First-principles data

PBE predicts that body-centered cubic Au has a near-Fermi-level density of states (DOS, window half-width ≈ 0.2 eV) of 0.292 states/eV per atom, a mean carrier speed at the Fermi energy of 13.73 10⁵ m/s, a stiffness matrix element C11 of 130.0 GPa, a stiffness matrix element C12 of 139.4 GPa, a stiffness matrix element C44 of 53.81 GPa and a Voigt–Reuss–Hill shear modulus of 19.29 GPa. When Au (Fm-3m) is measured, the shear modulus is 27.5 GPa.

PBE gives InAlAsSb (#160) (using the GaAlAsSb cell parameters) a lowest ω_opt(Γ) (< 0 if imaginary) of 25.06 cm^-1.

LDA gives RbGaCuAs₂ (#115) an a-axis length of 3.871 Å, a c lattice constant of 8.399 Å, a volumetric mass density of 4.864 g/cm3, an average nearest-neighbor distance ⟨dNN⟩ of 2.638 Å, a d_min(Rb–first shell) of 3.286 Å and a first-shell Rb bond distance (max.) of 3.286 Å.

LDA predicts that cubic TiO₂ (#225) (pressurized to 6 GPa) has a theoretical Eg (direct) of 1.866 eV. As measured, TiO2 (anatase, I41/amd) at ambient pressure has a smallest direct gap of 3.5 eV.

PBE predicts that Ge₂Sb₂Te₅ (#8) (uniaxial [001] strain of +3%, laterally clamped) has an E_strained − E_unstrained of 4.418 meV atom⁻¹ and a tension-positive uniaxial stress of 1.351 GPa.

PBE gives Ti₄TaCN₄ (#44) a mean atomic volume of 10 Å^3/atom.

LDA gives Ti2TaMoSi4 (Pmm2) a formation energy of -0.4 eV/atom.

PBEsol predicts that MgS (#186) has an electron band mass of 0.25 m_e.

PET-OMat-S (machine-learned potential) predicts that PtCu₂Al₃ (#42) (pressurized to 4.5 GPa) has a mean atomic volume of 14 Å^3/atom.

PET-OMat-S (machine-learned potential) predicts that ScAlN2 (P4/mmm) (+2% biaxial strain in the (110) plane, other dimensions held) has an E_strained − E_unstrained of 11.87 meV atom⁻¹ and an average in-plane stress (tensile positive) of 8.919 GPa.

PBE gives WGeSi (#63) (biaxially strained by +2% in the (010) plane) a mean atomic volume of 15 Å^3/atom.

SevenNet-l3i5 (machine-learned potential) gives Ba3ZrSn2O9 (P4/mmm) (remark: without LO-TO splitting) an ω_max(Γ) of 667 cm^-1.

PBE predicts that NiCu₄Al₇ (#47) has a near-Fermi-level density of states (DOS, window half-width ≈ 0.4 eV) of 0.321 states/eV per atom.

PBEsol gives Li4SiGeO6 (Cm) (+2.4% uniaxial strain along [001]) a mean atomic volume of 10 Å^3/atom.

PBE predicts that Pb2ZrTiO6 (P4/mmm) has an a-axis length of 4.101 Å, a c lattice constant of 8.115 Å, a volumetric mass density of 7.903 g/cm3, an average nearest-neighbor distance ⟨dNN⟩ of 2.163 Å, a d_min(Pb–first shell) of 2.804 Å and a first-shell Pb bond distance (max.) of 2.967 Å.

LDA gives Al₆Sb₅As (#6) (uniaxial strain ∥ [100]: +1.5%) an electron band mass of 0.12 m_e.